DFT results

We ran r2SCAN on the (110) surface of Co3ZnC (Pm-3m) (ending in CoZnC over 2 Co) and found that its work function φ is 4.50 eV.

When the (010) surface of Sm3Ir2Si2 (Cmcm) (ending in 2 Sm over Ir) is calculated with r2SCAN, the work function φ is 2.33 eV.

When the (110) surface of Ni8Ir (I4/mmm) (ending in 3 Ni over Ni2Ir) is calculated with r2SCAN, the work function φ is 4.85 eV.

We ran r2SCAN on the (100) surface of Co2TiSi (Fm-3m) (ending in half a plane of Co over TiSi) and found that its work function φ is 4.00 eV.

We ran r2SCAN on the (111) facet of Mn3Si (trimanganese silicide) (Fm-3m) (Mn-terminated, with Si beneath) and found that its work function φ is 2.75 eV.

We ran r2SCAN on the Ti2GeSi(012) surface (P21/m) (TiGeSi-terminated, with Ti beneath) and found that its work function φ is 4.39 eV.

We ran r2SCAN on the Zr2CN(110) surface (P4/mmm) (Zr2CN-terminated, with Zr2CN beneath) and found that its work function φ is 2.86 eV.

We ran r2SCAN on the Mn3FeSi4(11-20) surface (R3) (terminated by a half layer of Si, with Si and FeSi beneath) and found that its work function φ is 4.76 eV.

We ran r2SCAN on the SnNb5Se8(201) surface (C2/m) (Se-terminated, with Se and Nb beneath) and found that its work function φ is 4.73 eV.

When the Fe2Ga3(10-10) surface (P-3m1) (terminated by a half layer of Ga, with FeGa beneath) is calculated with r2SCAN, the work function φ is 4.35 eV.

We ran r2SCAN on the (110) surface of Cr3Pt (Pm-3n) (ending in half a plane of Cr over Cr and Pt) and found that its work function φ is 4.02 eV.

We ran r2SCAN on the Y3WB7(010) surface (Cmcm) (terminated by 2 B, with 2 Y beneath) and found that its work function φ is 3.58 eV.

We ran r2SCAN on the Sc3ZrSn2C2(10-10) surface (P3m1) (terminated by Sn (out of Sc2Sn), with ScZr (out of ScZrSn) and 2 C beneath) and found that its work function φ is 3.53 eV.

When the Ca6Ag3Ge5(20-1) surface (Cm) (CaAg-terminated, with Ca beneath) is calculated with r2SCAN, the work function φ is 2.66 eV.

We ran r2SCAN on the (010) surface of Sr2YRhO6 (P21/c) (ending in O over O and Sr) and found that its work function φ is 5.12 eV.

We ran r2SCAN on the ZrCoIrIn(100) surface (F-43m) (terminated by a half layer of CoIr, with ZrIn beneath) and found that its work function φ is 4.11 eV.

When the (010) surface of Cu3Co(PO4)4 (Pm) (ending in 2 O over Cu2P2O4) is calculated with r2SCAN, the work function φ is 8.25 eV.

When the AuSn(001) surface (P21/m) (Au-terminated, with Sn beneath) is calculated with r2SCAN, the work function φ is 4.34 eV.

When the rutile niobium(IV) oxide(100) surface (O-terminated, with Nb beneath) is calculated with r2SCAN, the work function φ is 4.93 eV.

We ran r2SCAN on the Pd5AlGe(100) surface (P4/mmm) (Pd2Al-terminated, with Pd3Ge beneath) and found that its work function φ is 4.46 eV.

We ran r2SCAN on the Mo6Fe7(0001) surface (R-3m) (Mo-terminated, with 3 Fe beneath) and found that its work function φ is 3.95 eV.

We ran r2SCAN on the TiNbIr2(001) surface (P4/mmm) (Nb-terminated, with Ir beneath) and found that its work function φ is 4.78 eV.

When the (10-11) surface of CaPt5 (P6/mmm) (ending in half a plane of Pt over Pt and Pt) is calculated with r2SCAN, the work function φ is 5.07 eV.

We ran r2SCAN on the GdAgSi(10-10) surface (P-62m) (Ag-terminated, with Si beneath) and found that its work function φ is 4.08 eV.